| crystal | system | functional | mean Fe-O bond length [Å] | mean Fe-N bond length [Å] | shortest intermolecular F-H contact [Å] | shortest intermolecular F-F contact [Å] | shortest intermolecular F-C contact [Å] |
|---|---|---|---|---|---|---|---|
| solid Fe(tmeda)(hfac)2 | molecular crystal, space group P21/c, 4 formula units per primitive cell | rev-vdW-DF2 | 2.031 | 2.224 | 2.41 | 2.91 | 3.22 |